trigonal InGaAlSb3 in P3m1, No. 156, neutral Sb vacancy (next to 1 Al and 3 In), supercell size: 24 atoms, reference: pure elements / PET-OMat-S (machine-learned potential) / formation energy: 2.0 eV
Hf2InC MAX phase, neutral In vacancy, supercell size: 32 atoms, reference: pure elements / MACE-MPA-0 (machine-learned potential) / formation energy: 2.0 eV
cubic ScCoTe in P-43m, No. 215, neutral Co-on-Sc antisite (4-fold site), supercell size: 24 atoms, reference: pure elements / PBEsol / formation energy: 2.7 eV
cubic CsRbPdCl6 in F-43m, No. 216, neutral Cl vacancy, supercell size: 36 atoms, reference: pure elements / PBEsol / formation energy: 1.2 eV
Au5CuSn6 in C2/m, neutral Sn vacancy (next to 4 Au and 2 Cu), 36-atom cell, from the pure elements / PBEsol / formation energy: 1.5 eV
hexagonal InGaS2 in P-6m2, No. 187, neutral Ga-on-In antisite, supercell size: 32 atoms, reference: pure elements / PET-OMat-S+D3(BJ) (machine-learned potential) / formation energy: -0.3 eV
hexagonal WSTe in P-6m2, No. 187, neutral W vacancy (next to 6 Te), supercell size: 36 atoms, reference: pure elements / MACE-MPA-0 (machine-learned potential) (remark: doubtful: it includes the strain energy of another functional's geometry) / formation energy: 0.9 eV
NaSbSSe in R3m, neutral Se-on-Na antisite, 28-atom cell, from the pure elements / PET-OMat-S (machine-learned potential) / formation energy: 2.9 eV
tetragonal Cs2SrV4O12 in P4/mmm, No. 123, neutral Cs vacancy, supercell size: 38 atoms, reference: pure elements / PBE / formation energy: 5.0 eV
Mg3ZnO4 in Pm, neutral Zn-on-Mg antisite (site 2 of 3), 32-atom cell, from the pure elements / r2SCAN (remark: doubtful: it includes the strain energy of another functional's geometry) / formation energy: 2.5 eV
α-WP2, neutral P vacancy (8-fold site), 36-atom simulation cell, P-rich chemical potentials / PBEsol / formation energy: 2.5 eV
monoclinic W3MoGeSi7 in Cm, No. 8, neutral W vacancy (site 1 of 3), supercell size: 36 atoms, reference: pure elements / r²SCAN+rVV10 (remark: doubtful: it includes the strain energy of another functional's geometry) / formation energy: 3.2 eV
AgInSeTe in I212121, neutral In interstitial, 32-atom cell, from the pure elements / PET-MAD-S 1.6 (machine-learned potential) / formation energy: 1.2 eV
HfGe2SiO8 in Cmmm, neutral Ge vacancy, 24-atom cell, from the pure elements / r2SCAN (remark: doubtful: it includes the strain energy of another functional's geometry) / formation energy: 10.6 eV
monoclinic OsFeNi6 in C2/m, No. 12, neutral Ni vacancy (next to 2 Fe, 8 Ni and 2 Os), supercell size: 32 atoms, reference: pure elements / PBE / formation energy: 1.5 eV
trigonal In3AsSb2 in P3m1, No. 156, neutral Sb vacancy (site 1 of 2), supercell size: 24 atoms, reference: pure elements / PET-OMat-S (machine-learned potential) / formation energy: 1.9 eV
gamma-CaSO4 in P6_222, No. 180, neutral S interstitial, supercell size: 36 atoms, reference: pure elements / r2SCAN (remark: doubtful: it includes the strain energy of another functional's geometry) / formation energy: 2.9 eV
orthorhombic HfZrC2 in Pmmn, No. 59, neutral Zr vacancy, supercell size: 32 atoms, reference: pure elements / PET-MAD-S 1.6 (machine-learned potential) / formation energy: 9.0 eV
trigonal MgGeN2 in P3m1, No. 156, neutral Ge-on-Mg antisite, biaxial ε∥ = +1.6%, (0001) plane in the ordered lattice's basis, cell size 36 atoms, μi at pure-element values / LDA (remark: doubtful: it includes the strain energy of another functional's geometry) / formation energy: 1.5 eV
β-Si3N4, neutral Si vacancy, 28-atom simulation cell, N-rich chemical potentials / PET-OMat-S+D3(BJ) (machine-learned potential) / formation energy: 8.7 eV
monoclinic SnGe2SeTe2 in Cm, No. 8, neutral Te vacancy (site 2 of 2), supercell size: 24 atoms, reference: pure elements / TPSS (remark: doubtful: it includes the strain energy of another functional's geometry) / formation energy: 2.2 eV
Si3Ge2Sn in Imm2, neutral Si-on-Sn antisite, 30-atom cell, from the pure elements / SevenNet-l3i5 (machine-learned potential) / formation energy: -0.1 eV
trigonal Cu3In2AlO6 in P-3m1, No. 164, neutral Cu-on-Al antisite, supercell size: 48 atoms, reference: pure elements / MACE-MPA-0 (machine-learned potential) / formation energy: 5.4 eV
orthorhombic NbW3Se8 in Pmm2, No. 25, neutral Se vacancy (site 4 of 4), supercell size: 24 atoms, reference: pure elements / PET-MAD-S 1.6 (machine-learned potential) (remark: doubtful: it includes the strain energy of another functional's geometry) / formation energy: 2.9 eV
PdTe2 in Pa-3, neutral Pd vacancy, 24-atom cell, Te-rich / PBEsol (remark: doubtful) / formation energy: 0.2 eV
tetragonal ZnAlInSe4 in I-4, No. 82, neutral Al-on-In antisite, supercell size: 35 atoms, reference: pure elements / r2SCAN / formation energy: -0.8 eV
CoNi3Si8 in Cmmm, neutral N interstitial, 24-atom cell, from the pure elements / PBEsol / formation energy: 1.8 eV
monoclinic Ge3SiO8 in C2, No. 5, neutral O vacancy (site 1 of 4), supercell size: 24 atoms, reference: pure elements / PBE / formation energy: 3.0 eV
cubic ZrNi5 in F-43m, No. 216, neutral Zr-on-Ni antisite (16-fold site), 24-atom simulation cell, Zr-rich chemical potentials / r2SCAN (remark: doubtful: it includes the strain energy of another functional's geometry) / formation energy: -1.0 eV
rhombohedral Sb, neutral single vacancy, supercell size: 32 atoms, reference: pure elements / PET-OMat-S (machine-learned potential) / formation energy: 1.4 eV; vs observed: Sb (rhombohedral, R-3m): vacancy formation energy = 1.4 eV
rhombohedral CdZnTe2 in R3m, No. 160, neutral Cd-on-Te antisite (next to 3 Cd and 1 Zn), supercell size: 28 atoms, reference: pure elements / r2SCAN (remark: doubtful: it includes the strain energy of another functional's geometry) / formation energy: 3.4 eV
monoclinic Ga2Al2N2AsP in P2, No. 3, neutral Ga-on-P antisite, supercell size: 32 atoms, reference: pure elements / MACE-MPA-0 (machine-learned potential) (remark: doubtful: it relaxed to a cell whose proportions differ from the given one's by over 8%) / formation energy: 0.6 eV